DFT results

| Formula | Symmetry | Method | Result |
|---|---|---|---|
| AlCu2Y6 | Immm, no. 71 | DFT (r2SCAN) | nearest neighbours (Cu–Cu) 2.41 Å; nearest neighbours (Y–Cu) 2.77 Å; nearest neighbours (Y–Al) 3.07 Å |
| La4N3S | R-3m, no. 166 | DFT (r2SCAN) | nearest neighbours (La–N) 2.54 Å; nearest neighbours (La–S) 2.98 Å |
| NiSb2Ti5 | I4/mcm, no. 140 | DFT (r2SCAN) | nearest neighbours (Ni–Ni) 2.55 Å; nearest neighbours (Ti–Ti) 2.55 Å; nearest neighbours (Ti–Ni) 2.60 Å; nearest neighbours (Ti–Sb) 2.73 Å |
| CsI6U | R-3, no. 148 | r2SCAN+U | nearest neighbours (U–I) 2.94 Å; nearest neighbours (Cs–I) 4.14 Å |
| CuRu5Y6 | Immm, no. 71 | DFT (r2SCAN) | nearest neighbours (Y–Ru) 2.91 Å; nearest neighbours (Y–Cu) 2.97 Å |
| ScZr4Ru5 | P4/mmm | DFT (r2SCAN) | nearest neighbours (Zr–Ru) 2.76 Å; nearest neighbours (Sc–Ru) 2.83 Å |
| K4Mg3F10 | I4/mmm | DFT (r2SCAN) | nearest neighbours (Mg–F) 1.99 Å; nearest neighbours (K–F) 2.62 Å |
| TeS | P1 | r2SCAN+rVV10 | nearest neighbours (S–S) 2.07 Å; nearest neighbours (Te–S) 2.46 Å |
| Co6Mn5V | Cmmm, no. 65 | DFT (r2SCAN) | nearest neighbours (V–Co) 2.45 Å; nearest neighbours (Mn–Co) 2.47 Å |
| Pb3Sr2 | P4/mbm, no. 127 | DFT (r2SCAN) | nearest neighbours (Pb–Pb) 3.04 Å; nearest neighbours (Sr–Pb) 3.42 Å |
| As4Ba3In2 | C2/c, no. 15 | r2SCAN+rVV10 | nearest neighbours (In–As) 2.65 Å; nearest neighbours (Ba–As) 3.21 Å |
| Fe2Ge2Mn2TaV | P-4m2, no. 115 | DFT (r2SCAN) | nearest neighbours (Mn–Ge) 2.64 Å; nearest neighbours (V–Mn) 2.64 Å; nearest neighbours (V–Fe) 2.65 Å; nearest neighbours (Ta–Ge) 2.67 Å |
| InZnZr4 | C2/m, no. 12 | DFT (r2SCAN) | nearest neighbours (Zr–Zn) 2.95 Å; nearest neighbours (Zr–In) 3.04 Å |
| BaMgSiSe4 | P21/m | r2SCAN+rVV10 | nearest neighbours (Si–Se) 2.24 Å; nearest neighbours (Mg–Se) 2.57 Å; nearest neighbours (Ba–Se) 3.31 Å |
| CaCrF7Sr | Pnma, no. 62 | r2SCAN+U | nearest neighbours (Cr–F) 1.88 Å; nearest neighbours (Ca–F) 2.26 Å; nearest neighbours (Sr–F) 2.43 Å |
| Mg3Pt4Zr | P4/mmm, no. 123 | DFT (r2SCAN) | nearest neighbours (Mg–Pt) 2.72 Å; nearest neighbours (Zr–Pt) 2.88 Å |
| H4KNaPd | I-4m2, no. 119 | DFT (r2SCAN) | nearest neighbours (Pd–H) 1.64 Å; nearest neighbours (K–H) 2.69 Å; nearest neighbours (Na–H) 2.69 Å |
| MgTi2(PO4)3 | R-3c | r2SCAN+U | nearest neighbours (P–O) 1.53 Å; nearest neighbours (Ti–O) 1.91 Å; nearest neighbours (Mg–O) 2.15 Å |
| YCo2Ga2B | P4/mmm | DFT (r2SCAN) | nearest neighbours (Co–B) 1.97 Å; nearest neighbours (Co–Ga) 2.43 Å; nearest neighbours (Y–B) 2.69 Å |
| CaCu9Sr2 | R-3m, no. 166 | DFT (r2SCAN) | nearest neighbours (Cu–Cu) 2.47 Å; nearest neighbours (Ca–Cu) 3.02 Å; nearest neighbours (Sr–Cu) 3.06 Å |
| BaMg9Pd3 | C2/m, no. 12 | DFT (r2SCAN) | nearest neighbours (Mg–Pd) 2.80 Å; nearest neighbours (Ba–Mg) 3.45 Å |
| BrHg2Tl | Cmcm, no. 63 | r2SCAN+rVV10 | nearest neighbours (Tl–Br) 3.11 Å; nearest neighbours (Hg–Hg) 3.23 Å |
| IrLu2Rh | Fm-3m, no. 225 | DFT (r2SCAN) | nearest neighbours (Lu–Ir) 2.89 Å; nearest neighbours (Lu–Rh) 2.89 Å |
| Cu2Rb2S4Th | C2/m, no. 12 | DFT (r2SCAN) | nearest neighbours (Cu–S) 2.35 Å; nearest neighbours (Th–S) 2.78 Å; nearest neighbours (Rb–S) 3.31 Å |